Simulation summary

r2SCAN run on Cs3K2NaAs2 in C2/m (remark: doubtful: the cell and its end members may not have kept one structure) finished: energy of mixing from Cs3Na3As2 and Cs3K3As2 in the R-3m structure = -15.04 meV/atom